PBE gives tetragonal LaNbO₄ (space group I4₁/a) an E_form of -3.15 eV per atom.
HSE06+D3 predicts that tetragonal CsLa₂Br₅ (space group I4/mcm) has an E_form of -2.02 eV per atom.
HSE06 predicts that tetragonal Ba₂ReO₄ (space group I4/mmm) has an E_form of -2.32 eV per atom.
r2SCAN+rVV10 predicts that trigonal Ga₄SeS₃ (space group P3m1) has an E_form of -0.74 eV per atom.
r²SCAN gives monoclinic Fe₃IrP₈ (space group P2/m) an E_form of -0.48 eV per atom.
r2SCAN+U+rVV10 gives monoclinic Co₄RhO₅(OH)₅ (space group P2₁) an E_form of -1.11 eV per atom.
r2SCAN+rVV10 gives tetragonal ZnGeP₂ (space group P4̄m2) an E_form of -0.25 eV per atom. Measurements on ZnGeP2 (I-42d) find a formation enthalpy of -96.7 kJ/mol, or -0.251 eV/atom.
r²SCAN gives tetragonal Zr₃O₄S₂ (space group I4/mmm) an E_form of -3.08 eV per atom.
r²SCAN predicts that orthorhombic CsU₂Se₆ (space group Immm) has an E_form of -1.40 eV per atom.
r2SCAN+U gives NiFeO(AsO4) (space group P-1) an E_form of -1.51 eV per atom.
r2SCAN+rVV10 predicts that rhombohedral RbTiTe₂ (space group R3m) has an E_form of -0.96 eV per atom.
r2SCAN+rVV10 gives monoclinic K₂CuFeBr₆ (space group P2₁/c) an E_form of -1.14 eV per atom.